r2SCAN + T-matrix and Boltzmann transport predicts that Sb on Be's site in wurtzite BeO (P63mc) (charge +3, no free-carrier scattering, 1e20 defects/cm³, averaged over directions) (remark: this method missed its lab check on dopants that give free carriers; the defect's scattering is probably a little low; its structure depends on the supercell's size) has a lattice thermal conductivity κL at 200 K of 121 W/m-K, a lattice thermal conductivity κL at 400 K of 93.0 W/m-K and a lattice thermal conductivity κL at 600 K of 72.9 W/m-K.
HSE06 (partly with r2SCAN force constants) + T-matrix and Boltzmann transport gives Ni on Hf's site in monoclinic HfO2 (P21/c) (charge -2, 2 unpaired electrons, no free-carrier scattering, 1e20 defects/cm³, averaged over directions) (remark: the same calculation in r2SCAN missed its lab check on dopants that give free carriers; the defect's scattering is probably a little low; leaves out scattering by the defect's spin or reorientation; the host's anharmonic force constants fit less well than usual) a lattice thermal conductivity κL at 200 K of 16.7 W/m-K, a lattice thermal conductivity κL at 400 K of 8.52 W/m-K and a lattice thermal conductivity κL at 600 K of 5.92 W/m-K.
PBEsol (partly with r2SCAN force constants) + T-matrix and Boltzmann transport predicts that the point defect Co(i) in beta-SiC (q = -1, defect density 1×10²⁰ cm⁻³, without phonon-carrier scattering) (remark: the same calculation in r2SCAN missed its lab check on dopants that give free carriers; the defect's scattering is probably a little low; may not be converged in the phonon mesh) has a lattice thermal conductivity κL at 200 K of 301 W/m-K, a lattice thermal conductivity κL at 400 K of 164 W/m-K and a lattice thermal conductivity κL at 600 K of 116 W/m-K.
HSE06 (partly with r2SCAN force constants) + T-matrix and Boltzmann transport gives C on O's site in alpha-Ga2O3 (R-3c) (charge -1, 1 unpaired electron, no free-carrier scattering, 1e20 defects/cm³, averaged over directions) (remark: the same calculation in r2SCAN missed its lab check on dopants that give free carriers; the defect's scattering is probably a little low; leaves out scattering by the defect's spin or reorientation; the change in the bonds probably reaches beyond the atoms calculated) a lattice thermal conductivity κL at 200 K of 22.8 W/m-K, a lattice thermal conductivity κL at 400 K of 10.2 W/m-K and a lattice thermal conductivity κL at 600 K of 6.74 W/m-K.
r2SCAN + T-matrix and Boltzmann transport predicts that the point defect Au(In) in As1 In1 (neutral defect with 2 unpaired electrons, concentration 1 × 10²⁰ cm⁻³) (remark: this method missed its lab check; leaves out scattering by the defect's spin or reorientation; the host's gap nearly or wholly closes in this functional; sensitive to a small gap between the defect's levels) has a lattice thermal conductivity κL at 200 K of 12.3 W/m-K, a lattice thermal conductivity κL at 400 K of 7.32 W/m-K and a lattice thermal conductivity κL at 600 K of 5.26 W/m-K.
r2SCAN + T-matrix and Boltzmann transport gives the point defect Na(Ge) in Ge (charge state -3, off-site Na (interstitial–vacancy-like), free-carrier scattering neglected, defect concentration 1×10²⁰ cm⁻³) (remark: this method missed its lab check on dopants that give free carriers; rough, as an atom is too loosely held to be harmonic) a lattice thermal conductivity κL at 200 K of 31.5 W/m-K, a lattice thermal conductivity κL at 400 K of 20.0 W/m-K and a lattice thermal conductivity κL at 600 K of 15.0 W/m-K.
PBEsol (partly with r2SCAN force constants) + T-matrix and Boltzmann transport predicts that the point defect Co(i) in Al1 N1 (defect charge -1, conc. 1E20 cm-3, w/o free-carrier scattering, directional avg.) (remark: the same calculation in r2SCAN missed its lab check on dopants that give free carriers; the defect's scattering is probably a little low; from a small supercell, whose images affect the defect strongly) has a lattice thermal conductivity κL at 200 K of 177 W/m-K, a lattice thermal conductivity κL at 400 K of 98.7 W/m-K and a lattice thermal conductivity κL at 600 K of 71.4 W/m-K.
HSE06 (partly with r2SCAN force constants) + T-matrix and Boltzmann transport predicts that the point defect Fe(i) in Ga1 N1 (charge state +3, 5 unpaired electrons, free-carrier scattering neglected, defect concentration 1 × 10²⁰ cm⁻³, directionally averaged) (remark: the same calculation in r2SCAN missed its lab check on dopants that give free carriers; the defect's scattering is probably a little low; leaves out scattering by the defect's spin or reorientation) has a lattice thermal conductivity κL at 200 K of 146 W/m-K, a lattice thermal conductivity κL at 400 K of 74.7 W/m-K and a lattice thermal conductivity κL at 600 K of 53.6 W/m-K.